| Crystal | Symmetry | Case | Functional | Remark | Result |
|---|---|---|---|---|---|
| CoTiCrSi | No. 216 | - | SevenNet-0 (machine-learned potential) | - | bulk modulus 220 GPa |
| Sc2TiB6 | P6/mmm | - | HSE06 hybrid DFT | doubtful: it includes the strain energy of another functional's geometry | formation energy per atom -1.0 eV atom⁻¹ |
| TiZrGe | No. 139 | - | PET-OMat-S (machine-learned potential) | - | maximum phonon frequency at Γ (simulation cell) 300.9 1/cm |
| Sb2SiO5 | No. 36 | - | DFT (PBEsol) | - | bulk modulus 78 GPa |
| HfSnS2Te2 | P3m1 | - | r²SCAN+rVV10 | - | electronic density of states near the Fermi level (within about 0.2 eV) 0.198 states/eV per atom |
| CoIrMnGe | No. 216 | under 12 GPa pressure | WC | - | magnetic moment per atom 1.2 μB per atom |
| TaLi3SSe3 | No. 160 | - | HSE06 hybrid DFT | - | calculated E_gap 3.7 eV |
| AuOs2Sc3 | No. 123 | - | r²SCAN+SOC | - | electronic density of states near the Fermi level (within about 0.4 eV) 0.431 states/eV per atom |
| GaZn2Ti3 | No. 123 | - | r2SCAN meta-GGA | - | intrinsic resistivity at 300 K 28 μΩ·cm |
| CdCaPH | No. 186 | - | B3PW91 | - | calculated E_gap 2.3 eV |
| Sn4HgSeTe4 | No. 107 | - | optB88-vdW | - | atomic volume 33 Å3/atom |
| BiAgNa2 | No. 63 | - | HSE06 hybrid DFT | - | effective mass of electrons 0.16 m_e |